formula, case, functional, remark, result
non-crystalline Al2O3 carrying 7.2 OH per nm² of surface, "O atom (bonded to C, and to Al of the surface) of intact adsorbed butanal, adsorption density 0.90 nm⁻²", r2SCAN ΔSCF on r2SCAN+rVV10 geometries, "not checked against measurements; one small patch, and a learned potential made the glass; the surface is metastable, as it has a lower form", initial-state part of the O 1s shift (relative to O bonded to C in gaseous butanal) 1.88 eV
α-cristobalite SiO2(101) with OSiMe3 and OH coverages of 2.4 and 2.4 nm⁻², "O atom (in O3; bonded to O, and to Si of the surface) of reacted O3 (turned into CH3O3 (with CH3 from the slab, on Si)), adsorption density 0.61 nm⁻²", r2SCAN ΔSCF on r2SCAN+rVV10 geometries, "its lab check passed, but had no case like this; one of several forms of this termination; other products may be lower", "O 1s core-level shift excluding final-state screening, relative to the same line of the substrate 1.02 eV"